amorphous SiO₂ with 4.1 OH/nm², MoO2Cl2 adsorbed on a full inhibitor layer of trimethoxy(phenyl)silane (bound by SiPh(OMe)3 + H* → SiC8H11O2* + CH4O; 2.1 per nm²), surface cell area 1.45 nm² | transition-state theory on ωB97M-V//r2SCAN+rVV10 (remark: not checked against measurements; one patch of a glass that a learned potential made; the slab has a lower form; with estimated vibrations) | Arrhenius activation energy of molecular desorption at 400 °C 0.78 eV | common logarithm of k_des in s⁻¹ for the molecularly adsorbed species leaving intact at 250 °C 10.4 | common logarithm of k_des in s⁻¹ for the molecularly adsorbed species leaving intact at 400 °C 12.1 | common logarithm of k_des in s⁻¹ for the molecularly adsorbed species leaving intact at 550 °C 13.1
clean W(110), HfCl4 adsorbed on a full inhibitor layer of butanal (bound by butanal → C4H7O* + ½ H2; 4.0 per nm²), less one molecule per cell,, surface cell area 1.48 nm² | transition-state theory on r2SCAN+rVV10 (remark: not checked against measurements; with estimated vibrations) | Arrhenius activation energy of molecular desorption at 250 °C 2.31 eV | log10 of the frequency factor for molecular desorption in s⁻¹ at 250 °C 18.3 | common logarithm of k_des in s⁻¹ for the molecularly adsorbed species leaving intact at 150 °C -9.2 | common logarithm of k_des in s⁻¹ for the molecularly adsorbed species leaving intact at 250 °C -3.9 | common logarithm of k_des in s⁻¹ for the molecularly adsorbed species leaving intact at 350 °C -0.4
amorphous Al2O3 with 7.2 OH per nm², MoCl5 adsorbed on a full inhibitor layer of (dimethylamino)dimethyl(octyl)silane (bound by SiMe2(nOct)(NMe2) + H* → SiC10H23* + C2H7N; 2.7 per nm²), less one molecule per cell,, 1.11 nm² cell | transition-state theory on r2SCAN+rVV10 (remark: not checked against measurements; energies may be too low, as the slab itself rearranged; it binds more strongly between the inhibitors; one patch of a glass that a learned potential made; rates may be too high at low temperature; the slab has a lower form; with estimated vibrations) | Arrhenius activation energy of molecular desorption at 400 °C 0.72 eV | log10 of the frequency factor for molecular desorption in s⁻¹ at 400 °C 16.5 | common logarithm of k_des in s⁻¹ for the molecularly adsorbed species leaving intact at 250 °C 9.6 | common logarithm of k_des in s⁻¹ for the molecularly adsorbed species leaving intact at 400 °C 11.1 | common logarithm of k_des in s⁻¹ for the molecularly adsorbed species leaving intact at 550 °C 12.1
Cu2O(100) with 5.6 bridging OH per nm² (a model of copper's native oxide), HfCl4 adsorbed, 1.43 nm² cell | transition-state theory on optB88-vdW//r2SCAN+rVV10 (remark: not checked against measurements) | Arrhenius activation energy of molecular desorption at 250 °C 1.44 eV | common logarithm of k_des in s⁻¹ for the molecularly adsorbed species leaving intact at 150 °C 0.0 | common logarithm of k_des in s⁻¹ for the molecularly adsorbed species leaving intact at 250 °C 3.3 | common logarithm of k_des in s⁻¹ for the molecularly adsorbed species leaving intact at 350 °C 5.5 | common logarithm of k_des in s⁻¹ for the molecularly adsorbed species leaving intact at 450 °C 7.1
NH₂/NH-terminated amorphous Si₃N₄ (4.3 NH₂/nm², 4.3 NH/nm²), TaCl5 adsorbed, surface cell area 1.16 nm² | transition-state theory on r2SCAN+rVV10 (remark: not checked against measurements; includes a surface proton's move; one patch of a glass that a learned potential made; the slab has a lower form) | Arrhenius activation energy of molecular desorption at 250 °C 1.91 eV | log10 of the frequency factor for molecular desorption in s⁻¹ at 250 °C 18.4 | common logarithm of k_des in s⁻¹ for the molecularly adsorbed species leaving intact at 150 °C -4.3 | common logarithm of k_des in s⁻¹ for the molecularly adsorbed species leaving intact at 250 °C 0.0 | common logarithm of k_des in s⁻¹ for the molecularly adsorbed species leaving intact at 350 °C 3.0 | common logarithm of k_des in s⁻¹ for the molecularly adsorbed species leaving intact at 450 °C 5.1
clean C54-TiSi₂(001) surface, HfCl4 adsorbed, surface cell area 1.57 nm² | transition-state theory on optB88-vdW//r2SCAN+rVV10 (remark: not checked against measurements; the slab has a lower form) | Arrhenius activation energy of molecular desorption at 250 °C 3.19 eV | common logarithm of k_des in s⁻¹ for the molecularly adsorbed species leaving intact at 150 °C -19.9 | common logarithm of k_des in s⁻¹ for the molecularly adsorbed species leaving intact at 250 °C -12.6 | common logarithm of k_des in s⁻¹ for the molecularly adsorbed species leaving intact at 350 °C -7.7 | common logarithm of k_des in s⁻¹ for the molecularly adsorbed species leaving intact at 450 °C -4.2
bare Ru(0001), (cyclopentadienyl)tris(dimethylamido)hafnium adsorbed on a full inhibitor layer of aniline (bound by aniline → C6H6N* + ½ H2; 1.9 per nm²), less one molecule per cell,, 1.57 nm² cell | transition-state theory on r2SCAN+rVV10 (remark: not checked against measurements; with estimated vibrations) | Arrhenius activation energy of molecular desorption at 250 °C 2.67 eV | log10 of the frequency factor for molecular desorption in s⁻¹ at 250 °C 23.9 | common logarithm of k_des in s⁻¹ for the molecularly adsorbed species leaving intact at 150 °C -8.0 | common logarithm of k_des in s⁻¹ for the molecularly adsorbed species leaving intact at 250 °C -1.9 | common logarithm of k_des in s⁻¹ for the molecularly adsorbed species leaving intact at 350 °C 2.2
TiN(111) capped by 1 ML O in the next-layer N positions, with one in three O bearing H, HfCl4 adsorbed, surface cell area 0.93 nm² | transition-state theory on r2SCAN+rVV10 (remark: not checked against measurements; includes a surface proton's move) | Arrhenius activation energy of molecular desorption at 250 °C 1.32 eV | log10 of the frequency factor for molecular desorption in s⁻¹ at 250 °C 18.1 | common logarithm of k_des in s⁻¹ for the molecularly adsorbed species leaving intact at 150 °C 2.4 | common logarithm of k_des in s⁻¹ for the molecularly adsorbed species leaving intact at 250 °C 5.4 | common logarithm of k_des in s⁻¹ for the molecularly adsorbed species leaving intact at 350 °C 7.4 | common logarithm of k_des in s⁻¹ for the molecularly adsorbed species leaving intact at 450 °C 8.9
amorphous HfO₂ with a surface F density of 6.7 nm⁻², MoF6 adsorbed, surface cell area 1.19 nm² | transition-state theory on ωB97M-V//r2SCAN+rVV10 (remark: not checked against measurements; includes a rearrangement of the surface; one patch of a glass that a learned potential made; the slab has a lower form) | Arrhenius activation energy of molecular desorption at 250 °C 1.60 eV | common logarithm of k_des in s⁻¹ for the molecularly adsorbed species leaving intact at 150 °C -1.1 | common logarithm of k_des in s⁻¹ for the molecularly adsorbed species leaving intact at 250 °C 2.6 | common logarithm of k_des in s⁻¹ for the molecularly adsorbed species leaving intact at 350 °C 5.0 | common logarithm of k_des in s⁻¹ for the molecularly adsorbed species leaving intact at 450 °C 6.8
amorphous Ta₂O₅ with 4.7 OH/nm², MoO2Cl2 adsorbed on a full inhibitor layer of butanethiol (bound by BuSH + OH* → C4H9S* + H2O; 3.1 per nm²), surface cell area 1.27 nm² | transition-state theory on ωB97M-V//r2SCAN+rVV10 (remark: not checked against measurements; one patch of a glass that a learned potential made; the slab has a lower form; with estimated vibrations) | Arrhenius activation energy of molecular desorption at 400 °C 1.00 eV | common logarithm of k_des in s⁻¹ for the molecularly adsorbed species leaving intact at 250 °C 9.2 | common logarithm of k_des in s⁻¹ for the molecularly adsorbed species leaving intact at 400 °C 11.4 | common logarithm of k_des in s⁻¹ for the molecularly adsorbed species leaving intact at 550 °C 12.7
amorphous MoO3 with 4.1 OH per nm² (a model of molybdenum's native oxide), (ethylcyclopentadienyl)(pyrrolyl)ruthenium adsorbed, 1.46 nm² cell | transition-state theory on rev-vdW-DF2//r2SCAN+rVV10 (remark: not checked against measurements; one patch of a glass that a learned potential made) | Arrhenius activation energy of molecular desorption at 250 °C 1.22 eV | common logarithm of k_des in s⁻¹ for the molecularly adsorbed species leaving intact at 150 °C 3.7 | common logarithm of k_des in s⁻¹ for the molecularly adsorbed species leaving intact at 250 °C 6.5 | common logarithm of k_des in s⁻¹ for the molecularly adsorbed species leaving intact at 350 °C 8.4 | common logarithm of k_des in s⁻¹ for the molecularly adsorbed species leaving intact at 450 °C 9.7
clean Cu(111), tricarbonyl(trimethylenemethane)ruthenium adsorbed on a full inhibitor layer of iodoethane (bound by EtI → C2H5* + I*; 2.7 per nm²), less one molecule per cell,, surface cell area 1.48 nm² | transition-state theory on r2SCAN+rVV10 (remark: not checked against measurements; with estimated vibrations) | Arrhenius activation energy of molecular desorption at 250 °C 0.67 eV | log10 of the frequency factor for molecular desorption in s⁻¹ at 250 °C 17.6 | common logarithm of k_des in s⁻¹ for the molecularly adsorbed species leaving intact at 150 °C 9.6 | common logarithm of k_des in s⁻¹ for the molecularly adsorbed species leaving intact at 250 °C 11.1 | common logarithm of k_des in s⁻¹ for the molecularly adsorbed species leaving intact at 350 °C 12.1
bare Mo(110), bis(acetylacetonato)dioxomolybdenum adsorbed, 1.54 nm² cell | transition-state theory on rev-vdW-DF2//r2SCAN+rVV10 (remark: this method missed its lab check on desorption; the adsorbed molecule has a nearly broken bond) | Arrhenius activation energy of molecular desorption at 250 °C 5.75 eV | common logarithm of k_des in s⁻¹ for the molecularly adsorbed species leaving intact at 150 °C -46.1 | common logarithm of k_des in s⁻¹ for the molecularly adsorbed species leaving intact at 250 °C -32.9 | common logarithm of k_des in s⁻¹ for the molecularly adsorbed species leaving intact at 350 °C -24.1 | common logarithm of k_des in s⁻¹ for the molecularly adsorbed species leaving intact at 450 °C -17.7
amorphous TiO₂ with 4.1 OH/nm², bis(ethylcyclopentadienyl)ruthenium adsorbed on a full inhibitor layer of butanethiol (bound by BuSH + OH* → C4H9S* + H2O; 2.7 per nm²), less one molecule per cell,, surface cell area 1.46 nm² | transition-state theory on rev-vdW-DF2//r2SCAN+rVV10 (remark: not checked against measurements; one patch of a glass that a learned potential made; with estimated vibrations) | Arrhenius activation energy of molecular desorption at 250 °C 0.63 eV | common logarithm of k_des in s⁻¹ for the molecularly adsorbed species leaving intact at 150 °C 10.8 | common logarithm of k_des in s⁻¹ for the molecularly adsorbed species leaving intact at 250 °C 12.2